Q: What does r2SCAN+U+rVV10 give for Mn₄Co₃O₁₄ [#5]?
A: The volume is 10.6 Å³/atom.